Calculated properties

| Formula | Case | Functional | Highest occupied orbital eigenvalue ε$_{H}$ at 2.2 Å [eV] | Highest occupied orbital eigenvalue ε$_{H}$ at 2.4 Å [eV] | Highest occupied orbital eigenvalue ε$_{H}$ at 2.6 Å [eV] | Highest occupied orbital eigenvalue ε$_{H}$ at 2.8 Å [eV] | Highest occupied orbital eigenvalue ε$_{H}$ at 3 Å [eV] |
|---|---|---|---|---|---|---|---|
| krypton–zirconium neutral-atom pair in isolation | in the lowest electronic state located | scalar-relativistic r²SCAN | -2.69 | -2.78 | -2.88 | -2.97 | -3.04 |